Simulation summary

AgPbBrCl2 (P2_1/m)
functional: r²SCAN+rVV10 shifted to the HSE06 gap
long-wavelength index of refraction: 2.14
high-frequency dielectric constant: 4.57
n(589 nm): 2.22
double refraction at long wavelengths: 0.055
birefringence at 589 nm: 0.065
V_d: 19

Na3Sr3SbP2 (P-62m)
functional: r²SCAN+rVV10 shifted to the HSE06 gap
long-wavelength index of refraction: 2.71
high-frequency dielectric constant: 7.34
n(589 nm): 3.29
double refraction at long wavelengths: 0.041
birefringence at 589 nm: 0.184
photon energy hν at the 1 per micron onset of direct absorption: 2.02 eV

Ba7InBi2O2 (I4/mmm)
functional: r²SCAN+rVV10
Ba 5d PDOS at E_F (states/eV/Ba atom): 0.10
In 5s PDOS at E_F (states/eV/In atom): 0.004
In 5p PDOS at E_F (states/eV/In atom): 0.58
Bi 6s PDOS at E_F (states/eV/Bi atom): 0.002
Bi 6p PDOS at E_F (states/eV/Bi atom): 0.034
O 2p PDOS at E_F (states/eV/O atom): 0.001

Co6OF11 (Amm2)
functional: r²SCAN+U
shortest Co–O bond length: 1.74 angstrom
shortest Co–F bond length: 1.99 angstrom

La7Pd3 (P6_3mc)
functional: r2SCAN meta-GGA
formation enthalpy: -0.53 eV atom⁻¹

K3Y2BiO6 (C2/m)
functional: r2SCAN meta-GGA
⟨q_Bader⟩(K): 0.81 e
⟨q_Bader⟩(Y): 2.17 e
⟨q_Bader⟩(Bi): 1.76 e
⟨q_Bader⟩(O): -1.42 e

HoNi4As2 (P4_2/mnm)
functional: r2SCAN meta-GGA
⟨V_Bader⟩(Ho): 14.7 Å3
⟨V_Bader⟩(Ni): 11.8 Å3
⟨V_Bader⟩(As): 17.1 Å3

YCoB2 (Pnma)
functional: r2SCAN meta-GGA
minimum B–B interatomic distance: 1.69 angstrom
shortest Co–B bond length: 2.14 angstrom
shortest Y–B bond length: 2.60 angstrom